Simulation summary

[DFT (r2SCAN)] monoclinic ordered Sn0.2Si0.8 (C2/m): mean distance from Sn to its 4 nearest neighbours = 2.577 Å
[hybrid DFT (HSE06)] monoclinic O7 Sc2 Sn2 (C2/m): mean distance from Sn to its 4 nearest neighbours = 1.956 Å
[hybrid DFT (HSE06)] CaTiSnO5 (C2/c): mean distance from Sn to its 4 nearest neighbours = 1.928 Å
[DFT (r2SCAN)] Pt4Sn3SiS4 (P1): mean distance from Sn to its 4 nearest neighbours = 2.583 Å